Q: What does r2SCAN+rVV10 give for the band of the antisymmetric Si-Cl stretch of Cl bonded to Si (2 modes per cell) at the reacting site after the step SiHCl3(g) → SiCl3* + H* (at the two atoms of one dimer (bare Ge and bare Ge)) on clean Si(001)-2×1 (2.4 nm² cell) (remark: the product may have lower forms)?
A: The lowest harmonic frequency in the band is 558 cm⁻¹, the position of the band's highest-lying mode in the harmonic approximation is 579 cm⁻¹, the band position in the harmonic approximation with the electric vector perpendicular to the surface is 558 cm⁻¹ and the ω_harm (E ∥ surface) is 567 cm⁻¹.

Task: estimate the r2SCAN+rVV10 result for the band of the bend of CH bonded to two C and Ru (mixed with the C-C stretch of CH bonded to two C and Ru; the 3rd highest in wavenumber of 5 such; 2 modes per cell) at the reacting site before the step O-Ru(C5H5)* + H2O + H2O → O-Ru(OH)* + CpH + H2O (earlier: RuCp2 binds at O-H and loses Cp as CpH) on α-cristobalite SiO2(101) with 4.9 single silanols per nm² (1.6 nm² cell) (remark: such values missed their lab check in r2SCAN+rVV10).
Answer: lowest harmonic frequency in the band 1052 cm⁻¹ and position of the band's highest-lying mode in the harmonic approximation 1057 cm⁻¹

Task: estimate the r2SCAN+rVV10 result for the band of the antisymmetric Mo-C stretch of C bonded to Mo and O (mixed with the skeletal bend at C bonded to Mo and O; 2 modes per cell) at the reacting site after the step Mo(CO)6 → Mo(CO)5* + CO* on clean W(110) (cell area 1.1 nm²) (remark: such values missed their lab check in r2SCAN+rVV10; the product may have lower forms).
Answer: lowest harmonic frequency in the band 385 cm⁻¹ and position of the band's highest-lying mode in the harmonic approximation 395 cm⁻¹

Q: What does r2SCAN+rVV10 give for the band of the antisymmetric C-H stretch of CH3 bonded to N (the lower in wavenumber of 2 such; 9 modes per cell) at the reacting site after the step O-H* + Hf(NMe2)4 → O-Hf(NMe2)3* + HNMe2 on (0001)-oriented β-Si3N4 with 6.0 OH and 6.0 NH surface species per nm² (cell area 1.5 nm²) (remark: such values missed their lab check in r2SCAN+rVV10; the product may have lower forms)?
A: The lowest harmonic frequency in the band is 2992 cm⁻¹, the position of the band's highest-lying mode in the harmonic approximation is 3032 cm⁻¹, the band position in the harmonic approximation with the electric vector perpendicular to the surface is 2997 cm⁻¹ and the ω_harm (E ∥ surface) is 3018 cm⁻¹.